Simulation summary

Task: estimate the LDA result for orthorhombic SrCu2O3 (strontium copper oxide) (#59) ((010) biaxial strain, ε = +1.6%).
Answer: calculated band gap 0.00 eV

Q: What does GW (G0W0@r²SCAN) give for RuO4 (C2/c) (-1% biaxial strain in the (001) plane)?
A: The calculated band gap is 4.79 eV.